With DFT (PBE), we obtain for CdInAlO4 in Imma (+1.5% biaxial strain in the (001) plane) a lattice constant a of 6.172 Å, a lattice constant b of 6.519 Å, a lattice constant c of 8.804 Å, a density of 5.966 g/cm³, a mean distance to the nearest neighbour of 2.027 Å and a shortest distance from O to its first shell of neighbours of 1.926 Å. With PW91, we obtain for Hf2Zr3O10 in I4/mmm an electron effective mass of 0.86 m_e. Calculations on CdMg₄O₅ in Cm with PET-OMat-S (machine-learned potential) yield a volume of 13.1 Å³/atom. With MACE-MPA-0 (machine-learned potential), we obtain for Zn₈S₇Te in P3m1 a volume of 21.2 Å³/atom. Calculations on an isolated sheet of SnHgTeSe (uniaxial ΔL/L_0 = -0.75% along the in-plane direction orthogonal to a shortest lattice vector) with DFT (PBE) yield a lattice constant a of 5.929 Å, a lattice constant b of 5.944 Å, a mean distance to the nearest neighbour of 2.914 Å, a height between the outermost atoms of 3.733 Å, a shortest distance from Se to its first shell of neighbours of 2.712 Å and a longest distance from Se to its first shell of neighbours of 2.987 Å. With CHGNet 0.3.0 (machine-learned potential), we obtain for WC-type MoP ((0001) plane strained biaxially by -2.25%, remaining dimensions unchanged) a lowest optical phonon at the zone centre (negative if imaginary) of 296.7 cm⁻¹. Calculations on Mg₇S₆Se in Imm2 with PET-OMat-S (machine-learned potential) yield a lowest optical phonon at the zone centre (negative if imaginary) of 48.45 cm⁻¹. With GFN1-xTB (tight binding), we obtain for GeSi₃ in C2/m (under 2 GPa pressure) a volume of 22.0 Å³/atom. Calculations on InAlPSb in P3m1 (in the GaAlPSb lattice) with hybrid DFT (HSE06) yield a calculated smallest direct gap of 1.167 eV. Calculations on Mg₃ZnSe₄ in Cmmm with DFT (PBEsol) yield an elastic Debye temperature of 350.4 K. With CHGNet 0.3.0 (machine-learned potential), we obtain for InGa₃O₆ in Cm ((100) in-plane biaxial strain of -2.4%) a volume of 11.8 Å³/atom. Calculations on La2FeAlO6 in R-3 with DFT (PBEsol) yield a volume of 11.4 Å³/atom. Calculations on O3-type NaCrS2 in R-3m with r2SCAN+rVV10 yield a magnetic moment of 0.75 μB/atom. Calculations on WMoN₂ in P6₃/mmc with optB88-vdW yield a formation energy of -0.46 eV/atom. With DFT (LDA), we obtain for Ca₂In₂O₅ in Pmm2 a volume of 15.0 Å³/atom. With PBE+D3(BJ), we obtain for InGa3Se2S2 in P3m1 a hole mass (harmonic mean over directions) of 0.284 m_e, a shear modulus (Hill average) of 18.57 GPa, a Young's modulus (Hill average) of 46.46 GPa, an elastic constant C11 of 89.97 GPa and an elastic constant C12 of 24.75 GPa.